Calculated properties

[r2SCAN+rVV10] monoclinic Sr2(HSO4)2(SO4) (space group C2/c, No. 15): density = 3.24 g/cm³, energy above competing phases = 22 meV/atom, cohesive energy = 4.74 eV/atom